Computed values

| Crystal | Space group | Method | Bulk modulus K [GPa] | experiment |
|---|---|---|---|---|
| body-centered cubic Mg | - | r2SCAN+D3(BJ) | 41 | Mg (hcp, P63/mmc): bulk modulus 35 GPa (298 K) |
| PbSi₂Ge₃ | C222 | MACE-MPA-0 (machine-learned potential) | 54 | - |
| Zn4SeTe3 | P4mm | DFT (LDA) | 25 | - |
| PdNi7 | Pmmm | SevenNet-0 (machine-learned potential) | 218 | - |
| Hf₂ZrMoO₈ (hafnium zirconium molybdenum oxide) | Pmm2 | PET-OMat-S (machine-learned potential) | 175 | - |
| Cs₂TaNbO₆ (cesium tantalum niobium oxide) | P4/mmm | SevenNet-l3i5 (machine-learned potential) | 173 | - |
| Al₄HfZrC₅ (aluminum hafnium zirconium carbide) | R3m | PET-OMat-S (machine-learned potential) | 184 | - |
| wurtzite ZnO | - | rigid-ion Morse (force field) | 151 | bulk modulus 144 GPa (wurtzite, Voigt average from measured single-crystal stiffnesses) |